DFT results

crystal  system  theory  remark  correlation energy U including structural relaxation [eV]
molecular O₂ at an interstitial site in a-InGaZnO₄ with a reduced density of 5.24 g/cm³  site by a void, relaxed structure for q = 0: triplet O₂, zero metal coordination on each O  HISS  a learned potential made the glass; not checked against measurements, and a related check on crystals missed; one site in one model; includes a lasting rearrangement of the glass  0.43